r2SCAN run on amorphous InGaZnO₄, O atom (bonded to 2 In and 1 Ga; 2.55 Å from the defect) at interstitial H (charge -1; as H on metal; nearest metals Zn at 1.7 Å, In at 1.8 Å, Ga at 2.9 Å, Zn at 3.0 Å and In at 3.2 Å) (remark: such values missed their lab check; a learned potential made the glass; usually not the lowest form at this charge; includes a lasting rearrangement of the glass) finished: ¹⁷O quadrupolar coupling constant C_Q = 4.89 MHz, ηQ = 0.39